revPBE+D3(BJ) run on InGa4AlN6 (Cm, #8), neutral vacancy on the Ga sublattice (site 2 of 4), periodic cell with 36 atoms finished: total magnetic moment per cell = 3 μ_B, max. atomic spin moment m_s = 0.746 μ_B
PBE0 run on ScAlN2 (P-3m1), Ti substituting for Sc (site 1 of 2), 1 in 12 (remark: doubtful) finished: total magnetic moment per cell = 0.333 μ_B, max. atomic spin moment m_s = 0.075 μ_B
r²SCAN+D4 run on Ga5InN6 (P3m1, #156), neutral vacancy on the N sublattice (site 2 of 6), periodic cell with 48 atoms (remark: doubtful) finished: total magnetic moment per cell = 0.375 μ_B, max. atomic spin moment m_s = 0.020 μ_B
PBEsol run on ZrSn2S6 (P-3m1, #164), Ta substituting for Zr, substitution level 1/4 (remark: doubtful) finished: total magnetic moment per cell = 0.333 μ_B, max. atomic spin moment m_s = 0.100 μ_B
r2SCAN run on alpha-cobalt sulfate, N substituting for O (1-fold site), substitution level 1/24 finished: total magnetic moment per cell = 19 μ_B, max. atomic spin moment m_s = 2.675 μ_B
rev-vdW-DF2 run on MoSeTe (P6_3mc, #186), neutral vacancy on the Mo sublattice, periodic cell with 24 atoms (remark: doubtful) finished: total magnetic moment per cell = 0.445 μ_B, max. atomic spin moment m_s = 0.083 μ_B
PBEsol run on K2TaNbO6 (P4/mmm, #123), neutral interstitial O, periodic cell with 30 atoms finished: total magnetic moment per cell = 2 μ_B, max. atomic spin moment m_s = 1.144 μ_B
PBE run on WMoS2Te2 (P-6m2, #187), P substituting for S, at a (0001) biaxial strain of -1.6% (ordered structure's axes), site fraction 1/8 (remark: doubtful) finished: total magnetic moment per cell = 0.049 μ_B, max. atomic spin moment m_s = 0.009 μ_B
HSE06 run on WMo3S3Se5 (P3m1, #156), As substituting for Se (site 3 of 5), As doping level: 20% (remark: doubtful) finished: total magnetic moment per cell = 0.119 μ_B, max. atomic spin moment m_s = 0.078 μ_B
PBE run on CdHgZnTe3 (P3m1, #156), neutral vacancy on the Hg sublattice, periodic cell with 24 atoms (remark: doubtful) finished: total magnetic moment per cell = 0.000 μ_B
PBEsol run on Rb4MoS4 (P-43m, #215), neutral vacancy on the Rb sublattice, periodic cell with 36 atoms finished: total magnetic moment per cell = 7 μ_B, max. atomic spin moment m_s = 1.243 μ_B
PBEsol run on Mg5ZnO6 (Cmmm, #65), Cu substituting for Mg (site 3 of 3), substitution level 1/20 finished: total magnetic moment per cell = 1 μ_B, max. atomic spin moment m_s = 0.592 μ_B